Relaxed structures from a DFT study of N on As's site at the Ga core of the 30° Shockley partial in GaAs (F-43m)

They can include metastable forms and reference structures, such as a clean host or a free molecule. Learned potentials proposed many of the starting structures, and made any amorphous part.

The defect in the dipole's cell (As287Ga288N, charge -2), relaxed in r2SCAN:
576
Lattice="21.4436 -19.6645 0.9696 20.3312 19.6645 -0.8532 0 0 16.0337" pbc="T T T"
As 12.491 9.407 -0.363
Ga 28.733 10.233 -0.285
As 17.194 6.131 -0.188
As 24.159 6.124 -0.155
Ga 19.514 6.941 -0.153
Ga 26.465 6.941 -0.216
As 19.49 9.396 -0.162
As 26.434 9.391 -0.209
Ga 14.824 10.223 -0.237
Ga 21.809 10.211 -0.155
As 14.847 12.688 -0.21
Ga 24.228 3.672 -0.101
As 21.812 12.666 -0.116
Ga 17.183 13.489 -0.128
Ga 24.127 13.488 -0.141
As 24.156 15.941 -0.062
Ga 15.156 0.392 0.036
As 17.24 15.944 -0.04
Ga 19.571 16.777 -0.009
As 12.893 -0.437 0.065
Ga 26.864 -2.854 0.236
Ga 12.953 -2.892 0.264
As 29.295 -6.93 0.401
As 31.651 -3.577 0.402
Ga 10.732 -6.253 0.471
Ga 31.622 -6.062 0.495
As 10.717 -3.847 0.475
As 8.402 -7.001 0.606
Ga 6.131 -2.876 0.745
Ga 34.006 -2.813 0.876
As 6.209 -0.413 0.937
Ga 3.95 0.416 0.983
As 41.185 -0.423 1.116
Ga 38.904 0.412 1.172
As 4.214 2.874 1.215
As 34.169 -0.382 1.3
Ga 6.585 3.664 1.291
As 6.635 6.133 1.377
As 32.181 2.963 1.516
Ga 34.473 3.729 1.503
As 34.519 6.175 1.523
Ga 8.981 6.924 1.548
Ga 29.94 6.933 1.616
Ga 11.324 10.254 1.615
As 11.413 2.794 1.675
As 13.685 6.124 1.716
As 29.911 9.387 1.667
Ga 13.728 3.659 1.787
Ga 27.751 3.68 1.795
As 27.637 6.128 1.772
Ga 16.011 6.944 1.801
Ga 22.997 6.938 1.85
As 15.997 9.406 1.783
As 22.966 9.39 1.845
Ga 18.324 10.213 1.84
Ga 25.276 10.205 1.805
As 25.27 12.653 1.844
As 18.439 2.856 1.902
As 25.433 2.86 1.885
Ga 20.75 3.67 1.916
As 20.685 6.123 1.859
As 18.337 12.67 1.879
Ga 20.661 13.489 1.9
As 9.511 -0.612 1.954
As 23.225 -0.417 2.048
As 30.042 -0.409 1.952
Ga 11.7 0.358 2.047
Ga 18.581 0.404 2.049
Ga 25.522 0.408 2.013
As 20.705 15.944 1.986
Ga 23.026 16.777 1.968
As 16.292 -0.419 2.076
As 18.664 -16.786 2.181
Ga 20.996 -15.963 2.168
As 21.047 -3.685 2.185
Ga 16.401 -2.872 2.199
Ga 23.358 -2.87 2.189
As 21.09 -13.507 2.25
Ga 16.485 -12.674 2.311
Ga 23.417 -12.69 2.265
As 16.5 -10.224 2.33
As 23.444 -10.232 2.289
Ga 18.808 -9.408 2.289
Ga 25.771 -9.418 2.336
As 18.791 -6.956 2.268
As 25.765 -6.959 2.306
Ga 14.157 -6.156 2.334
Ga 21.101 -6.139 2.254
As 14.111 -3.705 2.273
As 28.051 -3.679 2.284
Ga 30.37 -2.818 2.323
Ga 11.883 -9.449 2.45
Ga 28.091 -6.136 2.378
Ga 32.175 0.662 2.351
As 30.446 -10.259 2.479
As 11.87 -7.014 2.474
As 32.79 -6.932 2.536
Ga 9.554 -2.966 2.464
Ga 7.244 -6.191 2.629
As 7.253 -3.757 2.701
Ga 35.133 -6.152 2.764
As 35.189 -3.697 2.858
Ga 37.543 -2.893 2.95
Ga 7.528 0.38 2.937
As 2.81 -0.421 2.978
Ga 0.531 0.416 3.04
As 37.779 -0.441 3.165
Ga 35.5 0.359 3.266
As 7.778 2.829 3.302
As 35.601 2.849 3.46
Ga 33.387 6.99 3.546
Ga 10.159 3.586 3.603
Ga 31.087 3.827 3.593
As 10.158 6.076 3.586
As 31.063 6.242 3.649
As 12.491 9.408 3.648
Ga 12.487 6.93 3.693
Ga 28.754 10.204 3.699
As 14.936 2.848 3.833
As 28.851 2.853 3.819
As 17.193 6.129 3.822
As 24.172 6.122 3.848
Ga 26.479 6.943 3.789
As 19.492 9.394 3.847
As 26.444 9.391 3.793
Ga 14.823 10.222 3.778
As 14.844 12.685 3.814
As 21.942 2.855 3.924
Ga 17.254 3.671 3.887
Ga 24.253 3.669 3.891
Ga 19.515 6.939 3.857
Ga 21.811 10.21 3.855
As 21.816 12.666 3.893
Ga 17.177 13.489 3.889
Ga 24.133 13.488 3.867
As 24.17 15.943 3.945
Ga 22.064 0.403 4.042
Ga 28.92 0.375 3.979
As 17.23 15.944 3.988
Ga 19.561 16.775 4.008
As 12.808 -0.442 4.109
As 19.768 -0.414 4.056
As 26.634 -0.423 4.058
Ga 15.097 0.396 4.058
As 22.152 -16.784 4.168
Ga 17.56 -15.967 4.23
Ga 24.497 -15.963 4.188
As 17.576 -3.688 4.206
As 24.533 -3.693 4.218
Ga 19.876 -2.867 4.178
As 17.632 -13.508 4.296
As 24.576 -13.504 4.271
Ga 19.943 -12.687 4.265
Ga 26.915 -12.697 4.339
As 19.964 -10.23 4.29
Ga 15.348 -9.406 4.344
Ga 22.28 -9.414 4.29
As 15.328 -6.96 4.33
As 22.267 -6.958 4.268
Ga 17.63 -6.139 4.272
Ga 24.586 -6.146 4.295
Ga 12.944 -2.892 4.276
Ga 26.849 -2.867 4.253
As 13.051 -10.241 4.431
As 26.946 -10.23 4.354
As 29.295 -6.936 4.408
As 31.654 -3.584 4.402
Ga 29.282 -9.412 4.459
Ga 10.702 -6.176 4.48
Ga 31.625 -6.067 4.502
As 10.665 -3.731 4.488
As 8.404 -7.014 4.602
Ga 6.159 -2.902 4.75
Ga 32.253 0.664 4.84
Ga 34.031 -2.843 4.864
As 6.302 -0.437 4.905
Ga 4.018 0.41 4.973
As 41.143 -0.424 5.147
Ga 38.855 0.411 5.22
As 4.219 2.872 5.218
As 34.36 -0.431 5.291
Ga 6.586 3.668 5.293
As 6.636 6.135 5.381
Ga 34.502 3.755 5.477
As 34.536 6.193 5.535
As 32.217 2.992 5.597
Ga 8.983 6.922 5.557
Ga 11.323 10.256 5.625
As 11.392 2.796 5.681
As 13.68 6.117 5.726
Ga 29.913 7.002 5.685
As 29.901 9.434 5.705
Ga 13.72 3.649 5.8
Ga 27.689 3.683 5.817
As 27.629 6.135 5.791
Ga 16.007 6.939 5.811
As 15.996 9.401 5.794
Ga 18.324 10.21 5.848
Ga 25.284 10.197 5.814
As 18.455 2.859 5.91
As 25.396 2.854 5.914
Ga 20.771 3.67 5.924
As 20.692 6.123 5.866
Ga 23.007 6.932 5.856
As 22.972 9.385 5.852
As 25.271 12.645 5.854
As 18.341 12.666 5.888
Ga 20.663 13.488 5.907
As 30.252 -0.345 5.952
Ga 18.597 0.407 6.041
As 20.711 15.943 5.991
Ga 23.032 16.779 5.971
As 16.311 -0.418 6.059
As 23.211 -0.421 6.073
Ga 11.589 0.36 6.086
Ga 25.503 0.401 6.053
As 18.7 -16.788 6.224
Ga 21.02 -15.962 6.195
As 21.044 -3.685 6.198
Ga 16.407 -2.87 6.201
Ga 23.354 -2.871 6.202
As 21.095 -13.504 6.263
Ga 16.504 -12.664 6.315
Ga 23.419 -12.684 6.277
As 16.506 -10.216 6.34
As 23.449 -10.225 6.299
Ga 18.813 -9.403 6.299
Ga 25.776 -9.411 6.346
As 18.791 -6.951 6.28
As 25.775 -6.95 6.315
Ga 14.162 -6.152 6.338
Ga 21.101 -6.138 6.265
As 14.117 -3.703 6.275
As 28.076 -3.658 6.289
Ga 30.4 -2.779 6.32
Ga 11.888 -9.443 6.444
As 11.874 -7.01 6.449
Ga 28.103 -6.12 6.384
As 30.446 -10.261 6.49
As 32.784 -6.93 6.549
Ga 7.25 -6.216 6.639
Ga 9.539 -2.976 6.556
As 7.244 -3.777 6.726
Ga 35.123 -6.14 6.784
As 35.161 -3.679 6.894
Ga 37.514 -2.876 6.969
As 9.57 -0.608 7.008
As 2.835 -0.419 6.959
Ga 0.555 0.416 7.027
Ga 7.392 0.394 6.966
As 37.676 -0.416 7.216
As 7.756 2.832 7.309
Ga 35.38 0.448 7.361
As 35.583 2.905 7.478
Ga 10.15 3.577 7.618
As 10.153 6.07 7.598
Ga 33.385 6.994 7.562
Ga 31.093 3.758 7.667
As 31.078 6.195 7.662
Ga 12.483 6.929 7.702
As 12.49 9.408 7.656
Ga 28.746 10.209 7.739
As 14.944 2.845 7.838
As 28.835 2.888 7.835
As 17.197 6.13 7.829
Ga 26.476 6.935 7.811
As 26.441 9.384 7.811
Ga 14.823 10.223 7.787
As 14.845 12.688 7.823
Ga 29.035 0.445 7.936
As 21.945 2.854 7.948
Ga 17.257 3.674 7.89
Ga 24.258 3.67 7.929
As 24.169 6.121 7.866
Ga 19.518 6.939 7.863
As 19.493 9.395 7.854
Ga 21.812 10.209 7.86
As 21.815 12.664 7.9
Ga 17.181 13.491 7.893
Ga 24.13 13.485 7.874
As 26.728 -0.405 8.043
As 17.236 15.946 7.985
As 24.158 15.939 7.953
Ga 19.568 16.778 8.011
As 12.893 -0.438 8.081
As 19.75 -0.414 8.072
Ga 15.156 0.392 8.052
Ga 22.047 0.401 8.061
As 22.163 -16.785 8.192
Ga 17.563 -15.959 8.25
Ga 24.505 -15.964 8.202
As 17.569 -3.685 8.217
As 24.546 -3.682 8.225
Ga 19.871 -2.866 8.189
As 17.633 -13.5 8.309
As 24.579 -13.504 8.279
Ga 19.945 -12.683 8.276
Ga 26.918 -12.7 8.348
As 19.968 -10.226 8.299
Ga 22.285 -9.409 8.3
As 15.321 -6.958 8.341
As 22.274 -6.953 8.277
Ga 17.624 -6.136 8.283
Ga 24.594 -6.138 8.302
Ga 12.953 -2.893 8.281
Ga 26.865 -2.855 8.255
As 13.041 -10.23 8.441
As 26.947 -10.232 8.364
Ga 15.344 -9.406 8.354
As 29.291 -6.934 8.418
As 31.635 -3.578 8.416
Ga 29.281 -9.41 8.467
Ga 10.734 -6.256 8.487
Ga 31.618 -6.061 8.514
As 10.717 -3.85 8.491
As 8.408 -7.019 8.625
Ga 6.133 -2.881 8.758
Ga 33.982 -2.787 8.894
As 6.21 -0.416 8.953
Ga 3.952 0.416 9
As 41.176 -0.422 9.137
Ga 38.891 0.414 9.197
As 4.216 2.873 9.233
As 34.125 -0.343 9.336
Ga 6.587 3.665 9.309
As 6.636 6.134 9.395
Ga 34.488 3.754 9.519
As 34.527 6.196 9.555
Ga 8.982 6.927 9.566
Ga 11.325 10.26 9.633
As 11.413 2.794 9.69
As 32.18 3.074 9.73
As 13.685 6.124 9.732
Ga 29.936 6.948 9.711
As 29.911 9.397 9.726
Ga 13.729 3.658 9.802
As 27.637 6.131 9.814
Ga 16.012 6.942 9.817
As 15.999 9.403 9.801
Ga 25.279 10.204 9.823
As 18.441 2.856 9.917
As 25.441 2.859 9.945
Ga 20.753 3.67 9.931
Ga 27.756 3.683 9.892
As 20.687 6.123 9.875
Ga 23 6.937 9.868
As 22.968 9.389 9.861
Ga 18.326 10.214 9.855
As 18.34 12.671 9.896
As 25.272 12.652 9.86
Ga 20.662 13.489 9.915
As 9.511 -0.614 9.964
As 30.073 -0.384 10.02
Ga 25.545 0.406 10.036
As 20.707 15.944 10.001
Ga 23.028 16.777 9.982
As 16.292 -0.418 10.092
As 23.24 -0.414 10.068
Ga 11.7 0.358 10.063
Ga 18.581 0.404 10.064
Ga 21.002 -15.962 10.212
As 21.051 -3.682 10.204
Ga 16.402 -2.871 10.217
Ga 23.363 -2.867 10.209
As 18.673 -16.787 10.253
As 21.093 -13.506 10.274
Ga 16.493 -12.663 10.325
Ga 23.419 -12.688 10.286
As 16.505 -10.215 10.348
As 23.446 -10.229 10.309
Ga 18.813 -9.403 10.306
As 18.794 -6.951 10.287
As 25.769 -6.954 10.325
Ga 21.104 -6.135 10.272
As 14.111 -3.703 10.291
As 28.057 -3.668 10.304
Ga 30.377 -2.804 10.345
Ga 25.773 -9.414 10.354
Ga 14.158 -6.153 10.354
Ga 28.094 -6.127 10.395
Ga 32.162 0.76 10.448
As 30.446 -10.255 10.498
Ga 11.885 -9.444 10.471
As 11.87 -7.011 10.493
Ga 9.555 -2.966 10.479
As 32.788 -6.923 10.556
Ga 7.246 -6.195 10.643
As 7.255 -3.76 10.715
Ga 35.124 -6.124 10.786
As 35.165 -3.658 10.887
Ga 37.528 -2.882 10.968
As 2.812 -0.422 10.994
Ga 7.532 0.38 10.95
Ga 0.533 0.416 11.056
As 37.75 -0.429 11.189
Ga 35.472 0.384 11.298
As 7.783 2.829 11.318
As 35.505 2.861 11.529
Ga 10.162 3.586 11.618
As 10.16 6.077 11.602
Ga 33.378 7.004 11.582
As 31.081 6.202 11.739
Ga 12.488 6.931 11.709
As 12.493 9.41 11.663
Ga 28.746 10.223 11.735
As 14.934 2.848 11.848
As 17.192 6.127 11.837
Ga 26.473 6.949 11.822
As 26.439 9.397 11.817
Ga 14.824 10.226 11.792
As 14.844 12.692 11.824
As 21.929 2.854 11.945
As 28.929 2.868 11.91
Ga 17.251 3.67 11.901
Ga 24.234 3.671 11.922
Ga 31.239 3.769 11.945
As 24.167 6.124 11.87
Ga 19.513 6.939 11.871
As 19.492 9.394 11.861
Ga 21.81 10.212 11.869
As 21.817 12.667 11.908
Ga 17.179 13.493 11.903
Ga 24.134 13.489 11.881
Ga 28.935 0.394 12.042
As 17.229 15.949 11.998
As 24.171 15.943 11.959
Ga 19.561 16.777 12.022
As 12.807 -0.441 12.126
As 19.766 -0.416 12.071
As 26.649 -0.415 12.088
Ga 15.096 0.396 12.074
Ga 22.06 0.402 12.055
As 22.166 -16.785 12.198
Ga 24.506 -15.961 12.211
As 17.575 -3.69 12.223
As 24.54 -3.688 12.238
Ga 19.874 -2.868 12.195
Ga 17.498 -15.967 12.284
As 17.62 -13.513 12.316
As 24.58 -13.502 12.29
Ga 19.936 -12.691 12.286
As 19.96 -10.233 12.308
Ga 22.278 -9.414 12.309
As 15.327 -6.962 12.349
As 22.268 -6.958 12.287
Ga 17.628 -6.141 12.29
Ga 24.589 -6.142 12.314
Ga 12.943 -2.89 12.293
Ga 26.858 -2.858 12.276
Ga 26.918 -12.693 12.357
As 26.949 -10.226 12.372
Ga 15.348 -9.408 12.364
As 29.297 -6.927 12.426
As 31.647 -3.571 12.422
As 13.049 -10.232 12.453
Ga 29.283 -9.406 12.477
Ga 10.701 -6.171 12.499
Ga 31.625 -6.059 12.523
As 10.664 -3.727 12.506
As 8.399 -7 12.627
Ga 6.16 -2.899 12.763
Ga 33.991 -2.769 12.886
As 6.306 -0.435 12.919
Ga 4.022 0.41 12.987
Ga 32.237 1.042 12.959
As 41.142 -0.423 13.159
Ga 38.854 0.412 13.23
As 4.23 2.871 13.235
As 34.273 -0.326 13.327
Ga 6.594 3.669 13.309
As 6.64 6.136 13.398
Ga 34.148 3.649 13.515
N 32.23 3.04 13.56
As 34.47 6.111 13.553
Ga 8.986 6.924 13.573
Ga 11.326 10.258 13.64
As 11.393 2.797 13.698
As 13.68 6.117 13.742
Ga 29.92 7.014 13.727
As 29.896 9.444 13.733
Ga 13.721 3.649 13.816
As 27.631 6.137 13.813
Ga 16.008 6.939 13.825
As 15.997 9.4 13.806
Ga 25.276 10.205 13.832
As 18.443 2.857 13.925
As 25.384 2.855 13.935
Ga 20.753 3.67 13.939
Ga 27.68 3.678 13.853
As 20.685 6.124 13.883
Ga 22.997 6.937 13.873
As 22.965 9.389 13.869
Ga 18.325 10.21 13.863
As 18.342 12.667 13.9
As 25.267 12.652 13.872
Ga 20.664 13.488 13.921
As 30.306 -0.251 14.005
As 20.713 15.943 14.004
Ga 23.033 16.779 13.986
As 16.307 -0.42 14.074
As 23.196 -0.425 14.087
Ga 11.589 0.361 14.104
Ga 18.593 0.405 14.056
Ga 25.482 0.402 14.065
As 18.687 -16.789 14.241
Ga 21.013 -15.959 14.211
As 21.038 -3.694 14.214
Ga 16.405 -2.872 14.217
Ga 23.349 -2.877 14.218
As 21.095 -13.502 14.28
Ga 16.455 -12.723 14.331
Ga 23.421 -12.68 14.293
As 23.452 -10.22 14.316
Ga 18.791 -9.428 14.315
As 18.78 -6.97 14.297
As 25.788 -6.935 14.333
Ga 21.092 -6.149 14.282
As 14.115 -3.704 14.292
As 28.107 -3.619 14.31
Ga 30.443 -2.717 14.348
As 16.479 -10.258 14.357
Ga 25.782 -9.4 14.363
Ga 14.162 -6.153 14.356
Ga 28.119 -6.093 14.402
As 30.449 -10.258 14.506
Ga 11.883 -9.438 14.466
As 11.872 -7.006 14.468
As 32.788 -6.927 14.564
Ga 9.539 -2.972 14.574
Ga 7.242 -6.2 14.658
As 7.241 -3.765 14.744
Ga 35.123 -6.124 14.786
As 35.16 -3.657 14.885
Ga 37.517 -2.873 14.981
As 9.571 -0.605 15.032
As 2.839 -0.419 14.973
Ga 0.559 0.415 15.038
Ga 7.393 0.394 14.983
As 37.687 -0.415 15.227
As 7.758 2.832 15.327
Ga 31.294 3.585 15.304
Ga 35.394 0.437 15.367
As 35.479 2.897 15.447
Ga 10.152 3.576 15.636
As 10.154 6.07 15.614
As 31.108 6.073 15.622
Ga 33.365 6.985 15.565
Ga 12.484 6.928 15.718
As 28.935 2.89 15.787
Ga 28.979 0.45 15.935
As 14.942 2.845 15.856
Ga 17.253 3.675 15.908
As 21.923 2.852 15.958
As 19.741 -0.418 16.087
As 26.691 -0.407 16.055
Ga 22.035 0.399 16.075
As 22.171 -16.786 16.198
Ga 17.489 -15.961 16.226
Ga 24.511 -15.963 16.214
As 17.565 -3.691 16.233
As 24.544 -3.684 16.24
Ga 19.866 -2.871 16.204
As 17.615 -13.51 16.323
As 24.581 -13.503 16.294
Ga 19.934 -12.69 16.289
As 19.96 -10.234 16.315
Ga 22.279 -9.414 16.315
As 22.27 -6.957 16.292
Ga 17.62 -6.143 16.298
Ga 24.591 -6.14 16.318
Ga 26.921 -12.699 16.363
As 26.949 -10.23 16.379
Ga 15.338 -9.418 16.369
As 15.317 -6.968 16.356
As 13.036 -10.239 16.458
Ga 29.282 -9.408 16.482
